DFT results

Within r²SCAN+rVV10, RbTlGa₂I₄ (space group P2/m) is found to have a mean Rb Bader volume of 29.0 Å^3, a mean Tl Bader volume of 34.7 Å^3, a mean Ga Bader volume of 25.4 Å^3 and a mean I Bader volume of 50.8 Å^3.

La₃Pt₄Cu₂ (space group C2/m) was studied in r²SCAN, where its reflectivity (450 nm) equals 52 %, its reflectivity (550 nm) equals 51 %, its reflectivity (633 nm) equals 46 % and its reflectivity (650 nm) equals 45 %.